Task: estimate the HSE12 result for Ti3AlB in Pm-3m.
Answer: volume 15.1 Å3/atom

Q: What does HSE06 hybrid DFT give for PbRu2O6 in P-31m?
A: The volume is 13.3 Å3/atom.